Calculated properties

noncentrosymmetric orthorhombic Pca2₁ polymorph of Hf0.5Zr0.5O2, biaxially strained (+2%) (011) film, one Hf16Zr16O64 special quasi-random supercell, monodomain state, direction 1 the long axis and direction 3 the polar axis, with P measured from fluorite
functional: r²SCAN+rVV10
remark: not checked against measurements
piezoelectric constant d33,f of a clamped film (along its normal): -3.13 pm/V

Nb–Re pair (neutral atoms, isolated), energies in the center-of-mass system, collision at zero impact parameter, lowest state found
functional: scalar-relativistic PBE0
remark: not checked against measurements; lacks spin-orbit coupling, which matters here
distance of closest approach (at 1 eV): 1.651 Å
distance of closest approach (at 3 eV): 1.606 Å
distance of closest approach (at 10 eV): 1.505 Å
distance of closest approach (at 30 eV): 1.358 Å
distance of closest approach (at 100 eV): 1.148 Å

carbon substituted for silicon at the coincidence interface joining the silicon-terminated (111) faces of CoSi2 and 3C-SiC, areal solute density 1/1.10 nm⁻², commensurate 9:13 surface cells, θ = 13.9°, ε(SiC) = 1.5%, 1.5%
functional: r²SCAN
remark: not checked against measurements; an idealized interface, with no sites tried inside the SiC
free-surface segregation energy from a substitutional site in bulk CoSi2 (negative if bound) (solute on the CoSi2 fracture surface): -0.85 eV

SiCl4 adsorbed on bare wurtzite ZnO(10-10), coverage 0.75 per nm², reacted: split into SiCl3 (on O and Zn) and Cl (on Zn), 1 Si-Cl bond opened
functional: ωB97M-V//r²SCAN+rVV10
remark: not checked against measurements; other products may be lower
reactive adsorption energy from the gas (negative if exothermic): -2.90 eV

beta-Si3N4 (space group P63/m, No. 176), oxygen–oxygen defect pair (O(i)–O(i)), charge -1, spin 1/2, about C1 symmetry, nucleus: Si with 1 O at 1.59 Å and 3 N at 1.69 to 1.71 Å, 1.71 Å from the atom with the most spin
functional: PBEsol on HSE06 geometries
net spin on the atom (in its Voronoi cell): 0.003 electrons

solid W(C10H16Si)(CO)3 (C10H16Si has SMILES Cc1ccc([Si](C)(C)C)cc1), molecular crystal, P21/c symmetry, primitive-cell Z = 4, hypothetical structure with the Cr analogue as template
functional: rev-vdW-DF2
remark: this method missed its lab check on differences between like compounds; this functional's sublimation energies depend on the pseudopotentials
static sublimation energy (no vibrations): 126.1 kJ/mol
sublimation enthalpy at 298 K (estimated as the static energy minus 2RT): 121.1 kJ/mol
energy to separate the crystal into unrelaxed molecules: 130.2 kJ/mol
energy change of a free molecule on relaxing from its shape in the crystal: -4.1 kJ/mol

the gas-phase reaction W(C6H6)2 → W(cyclo[CCHCHCHCHCH])(C6H6) + H
functional: r²SCAN-D4//PBE0-D3(BJ)
remark: not checked against measurements
reaction enthalpy at 298 K: 387.4 kJ/mol

gas-phase oxidative addition of SiH2Cl2 to Ni(CO)3 to form Ni(SiH2Cl)Cl(CO)3
functional: ωB97X-D3(BJ)
remark: a species has a lower, rearranged form; the path may end in a higher isomer of the product
Hirshfeld charge on the Ni in the product: -0.04 e

polar orthorhombic ZrO2 (space group Pca2_1) with 12.5% of the cations replaced by Lu and 12.5% by Nb, no applied stress, one SQS realization with cell contents Zr24Lu4Nb4O64
functional: r²SCAN+rVV10
mean Bader charge of Lu: 2.22 e
mean Bader charge of Zr: 2.69 e
mean Bader charge of Nb: 2.87 e
mean Bader charge of O: -1.33 e

the gas-phase dissociation SbO2Br → SbO2 + Br
functional: B2GP-PLYP-D3(BJ)//ωB97X-D3(BJ)
remark: not checked against measurements
bond dissociation energy at 0 K: 2.14 eV

amorphous InGaZnO4, O atom (bonded to 2 In and 1 Ga at 1.83 to 2.07 Å), defect-free, quenched sample 3
functional: HSE06 on r²SCAN geometries
remark: such values missed their lab check; a learned potential made the glass
quadrupole coupling C_Q of ¹⁷O: 5.44 MHz

gas-phase ion-pair formation e⁻ + GeH2(vinyl) → GeH2⁻ + C2H3⁺ + e⁻
functional: r²SCAN-D4//ωB97X-D3(BJ)
remark: not checked against measurements
thermochemical threshold energy at 0 K: 10.07 eV

borophosphosilicate glass with three B and two P to 14 Si (modelled as Si28B6P4O75), one N2 molecule, at one cell's bottleneck, in a ring of 9 Si, 2 B and 11 O atoms, centred 1.99 Å from the nearest atom of the undisturbed glass, closest contact N to B 2.56 Å
functional: rev-vdW-DF2 on r²SCAN+rVV10 geometries
remark: not checked against measurements; the glass is a bond-switching model
barrier to permeation (highest point of the easiest path through the glass, relative to the free gas): 1.14 eV
barrier to diffusion (highest point of the easiest path through the glass, relative to the lowest site): 1.32 eV

subsurface interstitial F under the Si-terminated C54-TiSi2(111) surface, axes a < b < c, the most weakly bound atom of an adsorbed layer of 4.4 F atoms/nm² (3 per cell), with the others left on the surface, most stable site 2.15 to 4.3 Å deep
functional: rev-vdW-DF2
remark: the clean surface is partly reconstructed
vibrational frequency of F in the fixed host (lowest of three modes): 224 cm⁻¹
vibrational frequency of F in the fixed host (middle of three modes): 277 cm⁻¹
vibrational frequency of F in the fixed host (highest of three modes): 381 cm⁻¹

amorphous In-Zn oxide (In:Zn = 1:3), Zn atom (bonded to 4 O; 3.68 Å from the defect) at an O vacancy holding one H (charge +1; as H on metal; the missing O was bonded to 1 In and 3 Zn; nearest metals Zn at 1.7 Å, In at 2.1 Å, Zn at 2.2 Å, Zn at 2.5 Å and Zn at 3.1 Å)
functional: HSE06 on r²SCAN geometries
remark: such values missed their lab check; a learned potential made the glass
quadrupole coupling C_Q of ⁶⁷Zn: -14.8 MHz

Ne–Ba pair (neutral atoms, isolated), unrestricted formalism, lowest electronic state obtained
functional: scalar-relativistic LDA
remark: unlike r2SCAN's
net number of unpaired spins (0.45 Å apart): 2